We ran r2SCAN+rVV10 on orthorhombic AlAs2Cu3 (space group Amm2) and found that its computed band gap is 0.00 eV. We ran r²SCAN on Fe2AlGe (space group Fm-3m) and found that its computed band gap is 0.00 eV. When monoclinic Pd3S6Sc2 (space group C2/m) is calculated with HSE06, the computed band gap is 0.79 eV. When orthorhombic barium cuprate (space group Cmcm) is calculated with HSE06, the computed band gap is 3.03 eV. When monoclinic O4ReTi (space group C2/m) is calculated with HSE06, the computed band gap is 1.10 eV. We ran r²SCAN on trigonal Ca9OSn3 (space group P-3m1) and found that its computed band gap is 0.23 eV. We ran HSE06 on triclinic Fe16Mn7O32 (space group P-1) and found that its computed band gap is 1.78 eV. We ran r²SCAN on tetragonal ordered NbMoMn4In0.5Al0.5Sn (space group P4/mmm) and found that its computed band gap is 0.00 eV.